According to r2SCAN+rVV10//rev-vdW-DF2, the decomposition C$_{2}$H$_{5}$* → CH$_{3}$CH* + H* over MnP-structured RhSi (011), Si termination, axes b < a < c (remark: not checked against measurements) has a surface reaction energy ΔE, each adsorbate in its own cell of 0.73 eV.
According to r2SCAN+rVV10//rev-vdW-DF2, the dissociation of adsorbed H$_{2}$ into 2 H adatoms on Ir(111) with CH$_{2}$CHCH$_{2}$ preadsorbed at 2.9 nm⁻² (1.03 nm² cell) (remark: not checked against measurements) has a surface reaction energy ΔE, each adsorbate in its own cell of -1.23 eV.
According to optB88-vdW//rev-vdW-DF2, the reaction Al(N(CH3)2)3I* → Al(N(CH3)2)2I* + N(CH3)2* on Al/Sc-terminated Al3Sc(111) (remark: this method puts whole depositions too far uphill) has a surface reaction energy ΔE, each adsorbate in its own cell of -0.06 eV.
According to r2SCAN+rVV10, the reaction [C2H3O2]* + HfCp(OMe)3 → OMe* + [C2H3O2]Hf(C5H5)(OMe)2 (HfCp(OMe)3 = (cyclopentadienyl)trimethoxohafnium) at a full inhibitor layer of acetic acid (bound by AcOH + NH2* → C2H3O2* + NH3; 4.3 per nm²) on a-Si$_{3}$N$_{4}$ with an areal density of 4.3 per nm² for NH$_{2}$ and 4.3 per nm² for NH (1.16 nm² cell) (remark: not checked against measurements; its edge-sharing tetrahedra may be unusually reactive; one patch of a glass that a learned potential made; the slab has a lower form) has an E(separated products) − E(separated reactants) of -0.38 eV.